Simulation summary

We ran r2SCAN+rVV10 on XeF$_{2}$ on NH-terminated TiN(111), with 1 ML NH in the next-layer N sites (coverage 1.08 per nm², reacted: split into Xe (unbound) and 2 × F (on Ti), 2 Xe-F bonds opened) (remark: an idealized termination) and found that its d$_{min}$(F_ads-Ti_surf) is 1.84 Å.